Calculated properties

PBE+D3(BJ) gives trigonal GaAlN2 (P3m1, no. 156) (+4.5% isotropic strain within the (0001) plane) a computed min. direct gap of 2.233 eV.